Calculated properties

compound	system	functional	remark	oxygen-17 quadrupolar coupling C_Q [MHz]
reduced-density amorphous InGaZnO₄ (ρ = 5.24 g cm⁻³)	O atom (bonded to 1 In, 1 Ga and 1 Zn at 1.84 to 2.20 Å), pristine, quenched model 4	LAK on r²SCAN geometries	such values missed their lab check; a learned potential made the glass	3.45